PBEsol predicts that In4Al3P5Sb2 (space group Cm) has a Voigt–Reuss–Hill shear modulus of 32.42 GPa, a Hill-averaged Young's modulus of 83.29 GPa, a VRH Poisson's ratio of 0.284 and a Vickers hardness (empirical model) of 4.896 GPa.
PET-OMat-S (machine-learned potential) predicts that Pd3Al (space group P4/mbm) has a Voigt–Reuss–Hill shear modulus of 53.74 GPa, a Hill-averaged Young's modulus of 144.7 GPa, an elastic modulus C11 of 252.2 GPa, an elastic modulus C12 of 85.57 GPa, an elastic modulus C13 of 129.8 GPa and an elastic modulus C33 of 223.1 GPa.
Stillinger-Weber (force field) predicts that trigonal Cd3HgS2Te2 (space group #156) has a Voigt–Reuss–Hill shear modulus of 23.59 GPa, a Hill-averaged Young's modulus of 60.88 GPa, an elastic modulus C11 of 76.18 GPa, an elastic modulus C12 of 31.46 GPa, an elastic modulus C13 of 32.32 GPa and an elastic modulus C33 of 92.91 GPa.
PBEsol predicts that LaRhNiSnSb (space group P4/nmm) has a Voigt–Reuss–Hill shear modulus of 50.99 GPa, a Hill-averaged Young's modulus of 133.8 GPa, an elastic modulus C11 of 184.9 GPa, an elastic modulus C12 of 66.24 GPa, an elastic modulus C13 of 99.03 GPa and an elastic modulus C33 of 171.9 GPa.
PBEsol predicts that orthorhombic RbKAuAs (space group #40) has a Voigt–Reuss–Hill shear modulus of 9.27 GPa, a Hill-averaged Young's modulus of 24.29 GPa, a VRH Poisson's ratio of 0.310, an isotropic aggregate V_P of 2.491 km s⁻¹ and a transverse acoustic velocity v_T in polycrystalline form of 1.307 km s⁻¹.
PBEsol predicts that LuYO4 (space group Cm) has a Voigt–Reuss–Hill shear modulus of 67.88 GPa, a Hill-averaged Young's modulus of 178.9 GPa, a VRH Poisson's ratio of 0.318, an isotropic aggregate V_P of 5.869 km s⁻¹ and a transverse acoustic velocity v_T in polycrystalline form of 3.033 km s⁻¹.
PET-OMat-S (machine-learned potential) predicts that hexagonal Nb2Mn3Ge (space group #194) has a Voigt–Reuss–Hill shear modulus of 73.71 GPa, a Hill-averaged Young's modulus of 189.3 GPa, an elastic modulus C11 of 231.2 GPa, an elastic modulus C12 of 103.0 GPa, an elastic modulus C13 of 88.27 GPa and an elastic modulus C33 of 296.9 GPa.
rVV10 predicts that trigonal PoSbBr (space group #156) has a Voigt–Reuss–Hill shear modulus of 15.53 GPa, a Hill-averaged Young's modulus of 40.01 GPa, an elastic modulus C11 of 57.26 GPa, an elastic modulus C12 of 18.17 GPa, an elastic modulus C13 of 22.75 GPa and an elastic modulus C33 of 43.22 GPa.
PBEsol predicts that rhombohedral Rb3K2CuAsP (space group #160) has a Voigt–Reuss–Hill shear modulus of 9.00 GPa, a Hill-averaged Young's modulus of 23.35 GPa, a highest Γ-point phonon frequency of the simulation cell of 331.9 cm-1, a formation energy referenced to the R-3m phases of Rb3K2CuP2 and Rb3K2CuAs2 of -0.082 meV/atom, a VRH Poisson's ratio of 0.297 and an isotropic aggregate V_P of 3.035 km s⁻¹.
rigid-ion Morse (force field) predicts that alpha-PbO2-type GeO2 (space group #60) has a Voigt–Reuss–Hill shear modulus of 139.2 GPa, a Hill-averaged Young's modulus of 357.7 GPa, a VRH Poisson's ratio of 0.285, an isotropic aggregate V_P of 8.643 km s⁻¹, a transverse acoustic velocity v_T in polycrystalline form of 4.741 km s⁻¹ and a Θ_D (elastic) of 746.9 K. When GeO2 (amorphous) is measured, the Poisson's ratio is 0.21. When GeO2 (amorphous, vitreous) is measured, the shear modulus is 18.9 GPa (77 K) and the Young's modulus is 43.3 GPa (298 K). When GeO2 (rutile, P42/mnm) is measured, the longitudinal speed of sound is 8.56 km/s (293 K, Hill average of single-crystal elastic constants, ultrasonic pulse) and the transverse speed of sound is 4.9 km/s (298 K). When GeO2 (tetragonal, P42/mnm) is measured, the Debye temperature is 870 K.
PET-OMat-S (machine-learned potential) predicts that Y2CSe (space group R-3m) has a Voigt–Reuss–Hill shear modulus of 66.64 GPa, a Hill-averaged Young's modulus of 161.5 GPa, a VRH Poisson's ratio of 0.212, an isotropic aggregate V_P of 5.747 km s⁻¹, a transverse acoustic velocity v_T in polycrystalline form of 3.475 km s⁻¹ and a Θ_D (elastic) of 419.8 K.
PET-OMat-S (machine-learned potential) predicts that hexagonal Ru4Rh3 (space group #176) has a Voigt–Reuss–Hill shear modulus of 141.4 GPa, a Hill-averaged Young's modulus of 361.9 GPa, an elastic modulus C11 of 475.1 GPa, an elastic modulus C12 of 164.5 GPa, an elastic modulus C13 of 163.1 GPa and an elastic modulus C33 of 535.2 GPa.
PET-MAD-S 1.6+D3(BJ) (machine-learned potential) predicts that triclinic AlGa3P4S12Se4 (space group #1) has a Voigt–Reuss–Hill shear modulus of 18.42 GPa, a Hill-averaged Young's modulus of 45.33 GPa, a highest Γ-point phonon frequency of the simulation cell of 547.8 cm-1, a formation energy referenced to the P1 phases of AlPS3Se and GaPS3Se of 0.001 meV/atom, a VRH Poisson's ratio of 0.231 and an isotropic aggregate V_P of 4.066 km s⁻¹.
r2SCAN gives orthorhombic Rb8Na4BiAs3 (space group #44) a Voigt–Reuss–Hill shear modulus of 8.57 GPa, a Hill-averaged Young's modulus of 21.43 GPa, a highest Γ-point phonon frequency of the simulation cell of 159.1 cm-1, a formation energy referenced to the P63/mmc phases of Rb2NaBi and Rb2NaAs of 7.679 meV/atom, a VRH Poisson's ratio of 0.251 and an isotropic aggregate V_P of 2.786 km s⁻¹.
PBEsol gives orthorhombic In6P2As3Sb (space group #25) a Voigt–Reuss–Hill shear modulus of 27.04 GPa, a Hill-averaged Young's modulus of 69.90 GPa, a VRH Poisson's ratio of 0.292, a Vickers hardness (empirical model) of 4.084 GPa, an isotropic aggregate V_P of 4.140 km s⁻¹ and a transverse acoustic velocity v_T in polycrystalline form of 2.242 km s⁻¹.
rigid-ion Morse (force field) predicts that cubic Sr2TiSnO6 (space group #225) has a Voigt–Reuss–Hill shear modulus of 93.04 GPa, a Hill-averaged Young's modulus of 234.3 GPa, a VRH Poisson's ratio of 0.259, an isotropic aggregate V_P of 7.078 km s⁻¹, a transverse acoustic velocity v_T in polycrystalline form of 4.037 km s⁻¹ and a Θ_D (elastic) of 572.0 K.
PET-OMat-S (machine-learned potential) predicts that Ni5O8 (space group C2/m) (remark: not the ground state) has a Voigt–Reuss–Hill shear modulus of 71.96 GPa, a Hill-averaged Young's modulus of 177.7 GPa, a VRH Poisson's ratio of 0.235, an isotropic aggregate V_P of 6.145 km s⁻¹, a transverse acoustic velocity v_T in polycrystalline form of 3.619 km s⁻¹ and a Θ_D (elastic) of 558.0 K.
MACE-MPA-0 (machine-learned potential) predicts that tetragonal Ir2MgAl (space group #123) has a Voigt–Reuss–Hill shear modulus of 109.0 GPa, a Hill-averaged Young's modulus of 277.5 GPa, an elastic modulus C11 of 354.4 GPa, an elastic modulus C12 of 118.9 GPa, an elastic modulus C13 of 136.4 GPa and an elastic modulus C33 of 337.5 GPa.
EAM (force field) predicts that Co5NiCu (space group R3m) has a Voigt–Reuss–Hill shear modulus of 64.62 GPa, a Hill-averaged Young's modulus of 171.7 GPa, an elastic modulus C11 of 282.2 GPa, an elastic modulus C12 of 123.2 GPa, an elastic modulus C13 of 97.69 GPa and an elastic modulus C33 of 300.1 GPa.
SevenNet-l3i5 (machine-learned potential) gives cubic ZnPb3S4 (space group #221) a Voigt–Reuss–Hill shear modulus of 28.13 GPa, a Hill-averaged Young's modulus of 72.17 GPa, a highest Γ-point phonon frequency of the simulation cell of 153.1 cm-1, a VRH Poisson's ratio of 0.283, an isotropic aggregate V_P of 3.701 km s⁻¹ and a transverse acoustic velocity v_T in polycrystalline form of 2.036 km s⁻¹.
SevenNet-l3i5 (machine-learned potential) predicts that Cr5MnRh6 (space group Cmmm) (remark: not the ground state) has a Voigt–Reuss–Hill shear modulus of 76.29 GPa, a Hill-averaged Young's modulus of 201.3 GPa, a VRH Poisson's ratio of 0.320, an isotropic aggregate V_P of 5.452 km s⁻¹, a transverse acoustic velocity v_T in polycrystalline form of 2.807 km s⁻¹ and a Θ_D (elastic) of 394.7 K.
PBEsol gives monoclinic SiSnBi (space group #8) a Voigt–Reuss–Hill shear modulus of 24.53 GPa, a Hill-averaged Young's modulus of 62.72 GPa, a VRH Poisson's ratio of 0.278, an isotropic aggregate V_P of 3.151 km s⁻¹, a transverse acoustic velocity v_T in polycrystalline form of 1.746 km s⁻¹ and a Θ_D (elastic) of 199.5 K.
PET-OMAD-S (machine-learned potential) predicts that monoclinic Pt8Ag3PdGe4 (space group #8) has a Voigt–Reuss–Hill shear modulus of 31.85 GPa, a Hill-averaged Young's modulus of 89.87 GPa, a highest Γ-point phonon frequency of the simulation cell of 228.1 cm-1, a formation energy referenced to the C2/m phases of Pt2PdGe and Pt2AgGe of -0.287 meV/atom, a VRH Poisson's ratio of 0.411 and an isotropic aggregate V_P of 3.701 km s⁻¹.
PET-MAD-S 1.6 (machine-learned potential) predicts that tetragonal Zr2Ge (space group #129) has a Voigt–Reuss–Hill shear modulus of 39.45 GPa, a Hill-averaged Young's modulus of 105.3 GPa, an elastic modulus C11 of 124.8 GPa, an elastic modulus C12 of 100.1 GPa, an elastic modulus C13 of 75.00 GPa and an elastic modulus C33 of 213.8 GPa.
MACE-MPA-0 (machine-learned potential) predicts that monoclinic Sc8SnSiGe2S4 (space group #12) has a Voigt–Reuss–Hill shear modulus of 39.05 GPa, a Hill-averaged Young's modulus of 99.60 GPa, a highest Γ-point phonon frequency of the simulation cell of 323.9 cm-1, a formation energy referenced to the P2/m phases of Sc4SnGeS2 and Sc4SiGeS2 of 11.21 meV/atom, a VRH Poisson's ratio of 0.275 and an isotropic aggregate V_P of 5.529 km s⁻¹.
PET-OMAD-S (machine-learned potential) gives hexagonal Ru7Rh2Pt (space group #187) a Voigt–Reuss–Hill shear modulus of 159.9 GPa, a Hill-averaged Young's modulus of 409.5 GPa, an elastic modulus C11 of 549.2 GPa, an elastic modulus C12 of 182.0 GPa, an elastic modulus C13 of 194.9 GPa and an elastic modulus C33 of 555.5 GPa.
SevenNet-0 (machine-learned potential) predicts that hexagonal ScZrS3 (space group #188) has a Voigt–Reuss–Hill shear modulus of 25.72 GPa, a Hill-averaged Young's modulus of 61.78 GPa, an elastic modulus C11 of 57.63 GPa, an elastic modulus C12 of 19.70 GPa, an elastic modulus C13 of 13.56 GPa and an elastic modulus C33 of 109.8 GPa.
MACE-MPA-0 (machine-learned potential) gives tetragonal PtAu8 (space group #139) a Voigt–Reuss–Hill shear modulus of 24.38 GPa, a Hill-averaged Young's modulus of 69.29 GPa, an elastic modulus C11 of 186.9 GPa, an elastic modulus C12 of 117.6 GPa, an elastic modulus C13 of 135.7 GPa and an elastic modulus C33 of 166.2 GPa.
MACE-MPA-0 (machine-learned potential) predicts that orthorhombic Hf4Ir4Co2Ni2AlGa3 (space group #42) (remark: doubtful: it relaxed to a cell whose proportions differ from the given one's by over 8%) has a Voigt–Reuss–Hill shear modulus of 46.38 GPa, a Hill-averaged Young's modulus of 129.1 GPa, a highest Γ-point phonon frequency of the simulation cell of 304.9 cm-1, a VRH Poisson's ratio of 0.392, an isotropic aggregate V_P of 4.388 km s⁻¹ and a transverse acoustic velocity v_T in polycrystalline form of 1.853 km s⁻¹.
SevenNet-0 (machine-learned potential) gives trigonal BaIrPtO6 (space group #149) a Voigt–Reuss–Hill shear modulus of 22.89 GPa, a Hill-averaged Young's modulus of 63.06 GPa, an elastic modulus C11 of 133.0 GPa, an elastic modulus C12 of 93.87 GPa, an elastic modulus C13 of 62.80 GPa and an elastic modulus C33 of 95.20 GPa.
PET-OMat-S (machine-learned potential) predicts that orthorhombic La2CrFeB8 (space group #38) has a Voigt–Reuss–Hill shear modulus of 136.3 GPa, a Hill-averaged Young's modulus of 324.9 GPa, a highest Γ-point phonon frequency of the simulation cell of 902.0 cm-1, a VRH Poisson's ratio of 0.192, an isotropic aggregate V_P of 7.651 km s⁻¹ and a transverse acoustic velocity v_T in polycrystalline form of 4.724 km s⁻¹.
EAM (force field) predicts that hexagonal PtPd5 (space group #187) has a Voigt–Reuss–Hill shear modulus of 54.64 GPa, a Hill-averaged Young's modulus of 150.8 GPa, an elastic modulus C11 of 309.8 GPa, an elastic modulus C12 of 188.6 GPa, an elastic modulus C13 of 144.0 GPa and an elastic modulus C33 of 308.7 GPa.